Within r²SCAN molecular dynamics, a recoiling N atom in Si2N2O (sinoite structure, axes c < b < a, bonded to 3 Si, 200-atom cell at 0 K, kicked about 3° off [010], 26° from pointing at a bonded neighbour, on a line that passes 0.6 Å from the N atom 2.8 Å ahead, one trajectory after a recoil of 27.1 eV) is found to have a PKA displacement at t = 2.33 fs of 0.44 Å, a PKA displacement at t = 3.51 fs of 0.63 Å, a PKA displacement at t = 5.45 fs of 0.86 Å, a PKA displacement at t = 8.03 fs of 1.05 Å, a PKA displacement at t = 11.82 fs of 1.31 Å and a PKA displacement at t = 17.12 fs of 1.60 Å.

Within r²SCAN+rVV10, the reaction Al-O + HBr → Al-Br + H-O of one molecule with one Al-O bond in Al₃O₃N glass (at one 1.79 Å bond picked as typical, with the attacked Al bonded to 2 O and 2 N, and the leaving O to 3 Al at angles of 119° and 139° to the bond, in the product) (remark: a learned potential made the glass; other bonds change too; the molecule falls apart with no barrier) is found to have a Bader charge on the attacked Al atom of 2.41 e, a leaving O Bader charge of -1.55 e, a Bader charge of the bromine from the molecule of -0.84 e and a net Bader charge on the transferring H of 0.63 e.

The yttrium-yttrium pair (Y(Al)–Y(Al)) in wurtzite aluminum nitride [No. 186] (charge -1, spin 1/2, about Cs symmetry, nucleus: Al with 4 N at 1.79 to 1.92 Å, 3.28 Å from the atom with the most spin) was studied in PBEsol on HSE06 geometries, where its spin density integrated over the atom's Voronoi cell equals 0.005 electrons.

Within RPBE//rev-vdW-DF2, AlClF(a) → AlF(a) + Cl(a) on the Al-terminated (10-11) face of Ni₂Al₃ (remark: this method puts whole depositions too far uphill) is found to have a ΔEr (each adsorbed species calculated separately) of -0.51 eV.

Molybdenum on the gallium site (Mo(Ga)) in beta-gallium oxide (Ga site type: 6 × O at mean 2.00 Å, spin polarization 0 μB at q = +3 and 1 μB at q = +2, metastable minimum used for q = +3) was studied in DD-r²SCAN (remark: the host also self-traps holes; such barriers missed their lab check, and real ones can be far lower), where its classical thermal barrier for hole capture from the 1D configuration-coordinate model, starting charge state +2 equals 0.06 eV and its ΔEb for h⁺ capture (Marcus), initial charge state +2 equals 0.04 eV.

near-interface O vacancy in HfO₂/GaAs(110) (3.2 Å from the upper (110) face of GaAs, interface 1, into amorphous HfO₂, 4 Hf bonded) was studied in HSE06 hybrid DFT (remark: one site in one model; a lower structure may be missing; this method missed its lab check), where its thermodynamic charge transition level ε(+2/+1) referenced to the GaAs valence band maximum equals 0.37 eV, its energy from the +2/+1 defect transition level up to the GaAs CBM equals 0.88 eV, its +2/+1 trap level above the valence band edge of amorphous HfO₂ equals 3.81 eV and its E_CBM(a-HfO₂) − ε(+2/+1) equals 1.74 eV.

Within ωB97M-V//r²SCAN+rVV10, the etch step *Ga + *AsH + HF(g) + HF(g) → *Ga-F + *AsH-H + HF(g) (HF splitting its H-F bond over Ga and AsH, with a second HF as the proton's relay) on GaAs(100)-(2×2) surface whose top layer is As dimers, each with one H (lateral cell area of 1.28 nm²) (remark: not checked against measurements) is found to have a total co-adsorption energy of the two molecules in the initial state, negative for binding of -0.77 eV, a ΔE (separated reactants → separated products) of -0.22 eV, an energy of the adsorbed products relative to the separated reactants, before desorption of -0.69 eV and an energy to desorb the gaseous product of 0.47 eV.

Within LC-ωPBE-D3(BJ)/SMD//B3LYP-D4, the aqueous peroxyacetic-acid/HF oxidation of the Ge-Si bond in GeH₂(OH)-SiH₃ (a SiGe cluster model) (3 more explicit waters, c(etchant) = 1 mol/L, etchant preassembled, oxidation in multiple steps) (remark: this method missed its lab check; the change with temperature is unreliable; ωB97M-V's barriers for Ge and SiGe are far above those from measured etch rates) is found to have a common logarithm of the transition-state theory (TST) rate per bond per second with 1 molar pre-associated etchant at 80 °C of -4.4.

Within rev-vdW-DF2, adsorbed HCO on Mo(321) with preadsorbed C₆H₆ at 1.2 per nm² (simulation cell of 1.67 nm² in the surface plane) (remark: this method missed its lab check on clean surfaces) is found to have a formation energy relative to CH₄(g), H₂O(g) and H₂(g) of 0.18 eV.

The reaction O-Si(OEt)3* + H2 → O-SiH(OEt)2* + EtOH (co-reactant's ligand exchange; following O-H* + Si(OEt)4 → O-Si(OEt)3* + EtOH; the grafted Si is bonded to one O of the surface) on (101) face of α-cristobalite (SiO₂) bearing 4.9 single silanols (≡Si–OH) per square nanometre (periodic cell with a 1.63 nm² cross section) was studied in r²SCAN+rVV10, where its vibrational zero-point contribution to the energy barrier from the adsorbed state equals 0.07 eV, its zero-point energy correction to the transition-state energy relative to the separated reactants equals 0.11 eV, its ΔE_ZPE for reactant adsorption before reaction equals 0.04 eV and its zero-point energy correction to the reaction energy (separated reactants to separated products) equals 0.19 eV.

Ba on Hf's site next to interstitial F in monoclinic HfO2 [P21/c] (charge 0, spin 1/2, about C1 symmetry, nucleus: Ba with 1 F at 2.40 Å and 7 O at 2.41 to 2.70 Å, part of the defect, 2.43 Å from the atom with the most spin) was studied in PBEsol on HSE06 geometries (remark: a lower, rearranged state exists), where its Ba-137 NQCC equals 78.9 MHz and its spin density integrated over the atom's Voronoi cell equals 0.041 electrons.

the fourth intermediate in the aqueous cleavage of the Ge-N bond of GeF3-NHGe(OH)3 (a cluster model of the oxidised surface of a nitride of Ge) by H3PO4 (3 further explicit waters, etchant at 1 mol/L, associative path; at this point: adduct) was studied in ωB97M-V/SMD//B3LYP-D4, where its Wiberg bond order between the central Ge and the leaving N equals 0.49, its IAO-derived charge of the germanium center equals 1.79 e and its q_IAO(leaving N) equals -0.88 e.

Within PBE0-D3(BJ)//ωB97X-D3(BJ), the gas-phase ligand exchange TaH2F3 + BH3 → TaH3F2 + BH2F (remark: not checked against measurements) is found to have an enthalpy of reaction at 298 K of 14.5 kJ/mol.

F interstitial in an amorphous In-Zn mixed oxide (In:Zn = 1:2 by moles of metal) (average over sites) was studied in DD-PBE0 + transition-state theory with r²SCAN prefactors (remark: a learned potential made the glass; not checked against measurements; a lower hop is often missed; one hop doesn't show how mobile it is), where its log10 of the lowest-barrier hop rate per second, charge -1, F moving to another site, at 100 °C equals -0.3, its log10 of the lowest-barrier hop rate per second, charge -1, F moving to another site, at 250 °C equals 3.5 and its log10 of the lowest-barrier hop rate per second, charge -1, F moving to another site, at 400 °C equals 5.6.

the reaction Si2H6* + Cl* → SiH3SiH2* + HCl* on Si-terminated PtSi(011) (axes b < a < c) precovered with 6.3 Cl per nm² (1.58 nm² cell) was studied in r²SCAN+rVV10//rev-vdW-DF2 (remark: the same calculation in rev-vdW-DF2 missed its lab check on clean surfaces' barriers; the barrier may be too high, as the path starts above the reactants' lowest state; the surface itself rearranges; the layer rearranges into a higher form than its reference, and a lower one may exist; the clean surface's value is doubtful), where its transition-state destabilization relative to the clean surface, both energies referenced to the gas (positive = less stable) equals 2.63 eV.

Within r²SCAN+rVV10//rev-vdW-DF2, the splitting of adsorbed C2 into 2 adsorbed carbon atoms on the (110) face of CoAl terminated by aluminum and cobalt (remark: not checked against measurements; the program warned about an electronic state; the slab's lower magnetic state isn't used) is found to have a ΔEr (each adsorbed species calculated separately) of -0.77 eV.

Ca-doped antipolar orthorhombic Pbca ZrO₂ with 6.25% Ca on the cation sites and 3.12% charge-compensating O vacancies on the O sites (coherent with the (111) plane of the polar phase at +2% biaxial strain, in its own most stable orientation, one SQS supercell (Zr₃₀Ca₂O₆₂)) was studied in r²SCAN+rVV10 (remark: not checked against measurements), where its energy relative to the monoclinic film equals -27.8 meV per formula unit.

The reaction W-O + NH3 → W-NH2 + H-O of one molecule with one W-O bond in WO₃ glass (site selected for a low-lying product state, W–O distance 1.83 Å, first shell of 6 O for the attacked W and 2 W for the leaving O, W–O–W = 112°) was studied in r²SCAN on r²SCAN+rVV10 geometries (remark: the same calculation in r2SCAN+rVV10 missed its lab check on reaction energies; a learned potential made the glass; other bonds change too; its cells are open ones, with large voids; the search is unsure in glasses with a metal; the attacked bond doesn't fully break), where its ΔEr with respect to the isolated gas molecule and the empty glass host (exothermic if < 0) equals -0.38 eV.

The etch step *Zr + *OH + HBr(g) → *Zr-Br + H2O(g) (HBr turning OH into H2O; once the site has reacted with 1 HBr) on bare monoclinic ZrO₂(001) slab (periodic slab with a lateral area of 1.07 nm²) was studied in rev-vdW-DF2//r²SCAN+rVV10 (remark: not checked against measurements; a lower path may exist; the barrier may be largely the molecule's release from another site; the path doesn't form the gaseous product; the surface is metastable, as it has a lower form), where its E_act (adsorbed reactants → TS) equals 0.68 eV and its transition-state energy relative to the separated reactants equals 0.25 eV.

oxygen vacancy near the a-La₂O₃/a-HfO₂ interface (d = 1.2 Å from interface 1 into a-La₂O₃, first shell 1 Hf / 3 La) was studied in HSE06 hybrid DFT (remark: one site in one model; shallow levels aren't counted; includes a wider rearrangement of the stack; a lower structure may be missing), where its stable defect charge at EF − EV = 0, with EV that of a-La₂O₃ equals 2 e and its stable charge state with the Fermi level at the conduction band minimum of a-La₂O₃ equals -2 e.

Within r²SCAN+rVV10, the band of the symmetric Ti-O stretch of O bonded to three Ti (the lower in wavenumber of 2 such; 11 modes per cell) on TiN(111), with a full layer of O in the places of the next N (lateral cell size 0.9 nm²) (remark: not checked against measurements; an idealized termination) is found to have an infrared band strength per cell for out-of-plane polarisation of 0.0 km/mol.

Within rev-vdW-DF2//r²SCAN+rVV10, the etch step NF3(g) → F (on 1 Al) + NF2 (on 1 O), with the surface's O-Al and O-Al formed (NF3 breaking its N-F bond) on α-Al₂O₃ (0001), clean surface (lateral cell area of 1.37 nm²) (remark: not checked against measurements) is found to have an adsorption energy of the reactant in the initial state, negative when bound of -0.46 eV, an E(product) − E(separated reactants) of -1.76 eV and a reaction energy of the same dissociation from separated reactants to the lowest-energy product found (bonding may differ from the equation) of -2.17 eV.

Within PBE0-D3(BJ)/SMD//B3LYP-D4, the aqueous cleavage of the Ge-O bond of Ge(GeH3)3-OH (a cluster model of germanium) by water (3 further explicit waters, in pure water, associative path) (remark: this method missed its lab check; the change with temperature is unreliable) is found to have a lg(k/s⁻¹) per bond from Eyring theory in pure H2O at 80 °C of -4.4 and a lg(k/s⁻¹) per bond from Eyring theory in pure H2O at 160 °C of -2.7.

The band of the Hf-Cl stretch of Cl bonded to Hf (one mode per cell) at the reacting site after the step HfCl4 → HfCl3* + Cl* on rutile-phase SnO₂(110), clean (lateral cell size 1.3 nm²) was studied in DFT (PBEsol) (remark: not checked against measurements; the product may have lower forms), where its infrared band strength per cell for out-of-plane polarisation equals 33 km/mol.

Within r2SCAN meta-GGA, an O atom (neighbours Zn at 2.04 Å (which has 4 O), In at 2.12 Å (5 O), In at 2.31 Å (5 O); 2.66 Å from the defect) at interstitial H (charge -1; as H on metal; nearest metals In at 1.9 Å, In at 2.0 Å, In at 2.2 Å, In at 3.0 Å and Zn at 3.3 Å) in amorphous In-Zn-O with In:Zn = 2:1 (remark: such values missed their lab check; a learned potential made the glass; usually not the lowest form at this charge; includes a lasting rearrangement of the glass) is found to have a C_Q(¹⁷O) of -3.41 MHz and an electric-field-gradient (EFG) asymmetry η of 0.79.

The reaction HF(g) → HF(surface, split or whole) on (010)-oriented α-MoO₃ with 5.4 HF/nm² adsorbed on a previously adsorbate-free surface (lateral cell area of 1.29 nm²) was studied in r²SCAN+rVV10 (remark: not checked against measurements; a rebuilt layer, which a real surface needn't reach; the slab may be too thin), where its mean ΔE_rxn from zero up to this coverage equals -0.60 eV and its ΔEr averaged over the coverage interval starting at 3.1 nm⁻² and ending at this coverage equals -0.81 eV.

The hydrogen-vacancy pair (Hᵢ–v(N)) in β-silicon nitride (N site type: 3 × Si at mean 1.74 Å, spin polarization 1 μB at q = -1 and 0 μB at q = -2, metastable minimum used for q = -1) was studied in r2SCAN meta-GGA (remark: one charge is never the lowest (negative U); such values missed their lab check), where its PL FWHM (0 K, electron capture, initial charge -1) equals 0.60 eV and its FWHM at 0 K of the luminescence from hole capture by a centre of charge -2 equals 0.58 eV.

Within PBEsol ΔSCF on r²SCAN+rVV10 geometries, a C atom (bonded to 2 H and 2 C; one of 2 alike) of intact adsorbed BuSH on clean C54-TiSi₂(001) slab (adsorption density 0.64 nm⁻²) (remark: not checked against measurements; the thin slab distorts; the surface is metastable, as it has a lower form; the hole is probably overscreened in this small cell) is found to have a core-level C 1s binding-energy shift (relative to C bonded to 2 H and 2 C in gaseous BuSH, the lower in binding energy of 2 such, after adding the adsorbate-free surface's work function) of -1.17 eV.

Within HSE06 on r²SCAN geometries, an O atom (bonded to 4 In; 3.61 Å from the defect) at interstitial H (charge -1; as a hydroxyl; nearest metals Ga at 2.5 Å, In at 2.7 Å, In at 2.9 Å, In at 2.9 Å and In at 2.9 Å) in amorphous phase of In-Ga-Zn-O with 10:1:1 cation stoichiometry (remark: such values missed their lab check; a learned potential made the glass; metals trap two of the electrons, and in HSE06 such forms are almost never as stable as charge +1) is found to have a C_Q(¹⁷O) of -2.71 MHz.

Within rev-vdW-DF2//r²SCAN+rVV10, GaMe3 adsorbed on bare zinc-blende ZnS(110) (intact molecule, surface coverage 0.82 nm^-2) (remark: the same calculation in r2SCAN+rVV10 missed its lab check) is found to have an adsorption energy, negative when adsorption is favourable of -0.78 eV.

A surface Ru atom (bonded to H and 9 Ru; 1.2 Å below the adsorbate-free surface's top heavy atom; one of 3 alike) beside intact adsorbed Hf(NEt2)4 on Ru(0001), with a quarter layer of O in hcp hollows (2×2) (coverage 0.57 per nm²) was studied in r²SCAN ΔSCF on r²SCAN+rVV10 geometries (remark: its lab check passed, but had no case like this), where its Ru 3d5/2 binding energy (referenced to the Fermi level, calibrated to one measured line) equals 279.58 eV, its binding energy offset of the ruthenium 3d5/2 photoemission peak from the substrate's own peak equals -0.42 eV, its initial-state component of the Ru 3d5/2 binding energy shift with respect to the substrate line equals -0.40 eV and its core-hole screening contribution to the Ru 3d5/2 BE shift relative to the substrate signal equals -0.02 eV.

Within DD-PBE0 on HSE06 geometries, chromium on the titanium site (Cr(Ti)) in antiferrodistortive strontium titanate (charge +1, spin 1/2, about C1 symmetry, nucleus: O with 1 Ti at 1.83 Å, 1 Cr at 2.11 Å and 4 Sr at 2.70 to 2.77 Å, 2.11 Å from the atom with the most spin) (remark: some of the distortion may be the host's own) is found to have a Fermi contact hyperfine coupling a_iso of ¹⁷O of -1.04 MHz, a ¹⁷O dipolar hyperfine coupling T (A∥ = a_iso + 2T) of -1.66 MHz, an oxygen-17 quadrupole coupling constant (QCC) of -1.76 MHz and a spin density integrated over the atom's Voronoi cell of 0.008 electrons.